DFT results

amorphous multicomponent oxide with In, Ga and Zn cations in a mole ratio of 2:1:3, Zn atom (bonded to 4 O; 3.77 Å from the defect) at interstitial H (charge -1; as H on metal; nearest metals Zn at 1.7 Å, Zn at 1.8 Å, Zn at 1.9 Å, Ga at 3.5 Å and In at 3.5 Å)
functional: DFT (r2SCAN)
remark: such values missed their lab check; a learned potential made the glass; usually not the lowest form at this charge; includes a lasting rearrangement of the glass
quadrupole coupling C_Q of ⁶⁷Zn: -26.0 MHz
field-gradient asymmetry η: 0.65

a-GaZnO (Ga:Zn = 1:1), Zn atom (bonded to 4 O at 1.93 to 2.00 Å), defect-free, melt-quenched sample 8
functional: r2SCAN with semicore states
remark: such values missed their lab check; a learned potential made the glass
quadrupole coupling C_Q of ⁶⁷Zn: 18.2 MHz

a-GaZnO (Ga:Zn = 1:5), Zn atom (bonded to 4 O; 3.18 Å from the defect) at interstitial H (charge -1; as H on metal; nearest metals Zn at 1.7 Å, Ga at 1.8 Å, Zn at 2.2 Å, Zn at 3.0 Å and Zn at 3.1 Å)
functional: LAK on r2SCAN geometries
remark: such values missed their lab check; a learned potential made the glass; usually not the lowest form at this charge
quadrupole coupling C_Q of ⁶⁷Zn: 19.0 MHz

amorphous multicomponent oxide with In, Ga and Zn cations in a mole ratio of 1:4:1, Zn atom (bonded to 5 O at 1.97 to 2.10 Å), defect-free, melt-quenched sample 7
functional: r2SCAN with semicore states
remark: such values missed their lab check; a learned potential made the glass
quadrupole coupling C_Q of ⁶⁷Zn: 11.8 MHz

amorphous In-Ga-Zn oxide (In:Ga:Zn = 1:3:6), Zn atom (bonded to 3 O at 1.85 to 1.89 Å), defect-free, quenched sample 5
functional: r2SCAN with semicore states
remark: such values missed their lab check; a learned potential made the glass
quadrupole coupling C_Q of ⁶⁷Zn: 62.5 MHz

amorphous Ga-Zn oxide (Ga:Zn = 2:1), Zn atom (bonded to 4 O; 3.97 Å from the defect) at an O vacancy holding one H (charge +1; as H on metal; the missing O was bonded to 2 Ga and 1 Zn; nearest metals Ga at 1.7 Å, Zn at 2.0 Å, Ga at 2.5 Å, Zn at 2.9 Å and Ga at 3.1 Å)
functional: HSE06 on r2SCAN geometries
remark: such values missed their lab check; a learned potential made the glass; includes a lasting rearrangement of the glass; the sign means little, as η is near 1
quadrupole coupling C_Q of ⁶⁷Zn: -21.2 MHz

amorphous multicomponent oxide with In, Ga and Zn cations in a mole ratio of 2:1:1, Zn atom (bonded to 4 O; 2.69 Å from the defect) at an O vacancy holding one H (charge -1; as H on metal; the missing O was bonded to 2 In and 1 Ga; nearest metals In at 2.0 Å, In at 2.1 Å, Ga at 2.1 Å, Zn at 2.7 Å and Zn at 3.2 Å)
functional: HSE06 on r2SCAN geometries
remark: such values missed their lab check; a learned potential made the glass; it may ionize in a larger cell; metals trap two of the electrons, and in HSE06 such forms are almost never as stable as charge +1
quadrupole coupling C_Q of ⁶⁷Zn: -23.8 MHz

a-GaZnO (Ga:Zn = 1:2), Zn atom (bonded to 4 O at 1.94 to 2.02 Å), defect-free, melt-quenched sample 3
functional: r2SCAN with semicore states
remark: such values missed their lab check; a learned potential made the glass; the sign means little, as η is near 1
quadrupole coupling C_Q of ⁶⁷Zn: -20.3 MHz

amorphous InGaZnO<sub>4</sub> generated with a cooling rate of 3 K/ps, Zn atom (bonded to 4 O; 3.40 Å from the defect) at an O vacancy with one H 2.1 Å away (charge -1; as H on metal; the missing O was bonded to 2 In, 1 Ga and 1 Zn; the metals nearest to the vacant site are In at 1.3 Å, In at 2.1 Å, Ga at 2.3 Å, Zn at 2.7 Å and Ga at 3.4 Å)
functional: LAK on r2SCAN geometries
remark: such values missed their lab check; a learned potential made the glass; metals trap two of the electrons, and in HSE06 such forms are almost never as stable as charge +1
quadrupole coupling C_Q of ⁶⁷Zn: 22.4 MHz

amorphous multicomponent oxide with In, Ga and Zn cations in a mole ratio of 1:1:4, Zn atom (bonded to 4 O; 2.79 Å from the defect) at interstitial H (charge -1; as a hydroxyl; nearest metals Zn at 2.4 Å, Ga at 2.6 Å, Zn at 2.6 Å, Ga at 2.7 Å and Zn at 2.8 Å)
functional: DFT (r2SCAN)
remark: such values missed their lab check; a learned potential made the glass; the structure isn't a minimum in HSE06; it may ionize in a larger cell; metals trap two of the electrons, and in HSE06 such forms are almost never as stable as charge +1; includes a lasting rearrangement of the glass
quadrupole coupling C_Q of ⁶⁷Zn: 38.7 MHz
field-gradient asymmetry η: 0.05

a-InZnO (In:Zn = 1:3), Zn atom (bonded to 4 O at 1.94 to 2.02 Å), defect-free, melt-quenched sample 6
functional: LAK on r2SCAN geometries
remark: such values missed their lab check; a learned potential made the glass
quadrupole coupling C_Q of ⁶⁷Zn: -13.2 MHz

a-InZnO (In:Zn = 1:1), Zn atom (bonded to 4 O; 2.86 Å from the defect) at interstitial H (charge +1; as a hydroxyl; nearest metals Zn at 2.5 Å, Zn at 2.5 Å, In at 2.6 Å, Zn at 2.9 Å and Zn at 2.9 Å)
functional: LAK on r2SCAN geometries
remark: such values missed their lab check; a learned potential made the glass
quadrupole coupling C_Q of ⁶⁷Zn: 27.3 MHz

amorphous multicomponent oxide with In, Ga and Zn cations in a mole ratio of 3:2:1, Zn atom (bonded to 5 O; 2.67 Å from the defect) at an O vacancy (charge 0; the missing O was bonded to 1 In, 1 Ga and 1 Zn; nearest metals In at 1.8 Å, Ga at 2.5 Å, Zn at 2.6 Å, Zn at 2.7 Å and In at 3.3 Å)
functional: HSE06 on r2SCAN geometries
remark: such values missed their lab check; a learned potential made the glass; it may ionize in a larger cell
quadrupole coupling C_Q of ⁶⁷Zn: 28.1 MHz

a-InZnO (In:Zn = 1:2), Zn atom (bonded to 5 O at 1.96 to 2.35 Å), defect-free, melt-quenched sample 4
functional: LAK on r2SCAN geometries
remark: such values missed their lab check; a learned potential made the glass; the sign means little, as η is near 1
quadrupole coupling C_Q of ⁶⁷Zn: 16.0 MHz

amorphous In-Ga-Zn oxide (In:Ga:Zn = 2:3:1), Zn atom (bonded to 5 O; 2.63 Å from the defect) at interstitial H (charge -1; as H on metal; nearest metals In at 1.8 Å, Ga at 1.9 Å, In at 2.5 Å, Zn at 2.6 Å and In at 3.2 Å)
functional: DFT (r2SCAN)
remark: such values missed their lab check; a learned potential made the glass; usually not the lowest form at this charge
quadrupole coupling C_Q of ⁶⁷Zn: -5.2 MHz
field-gradient asymmetry η: 0.82

a-InZnO (In:Zn = 1:5), Zn atom (bonded to 4 O; 2.74 Å from the defect) at an O vacancy holding one H (charge +1; as H on metal; the missing O was bonded to 2 In and 2 Zn; nearest metals Zn at 1.9 Å, In at 2.2 Å, In at 2.4 Å, Zn at 2.7 Å and Zn at 3.6 Å)
functional: DFT (r2SCAN)
remark: such values missed their lab check; a learned potential made the glass
quadrupole coupling C_Q of ⁶⁷Zn: -25.0 MHz
field-gradient asymmetry η: 0.42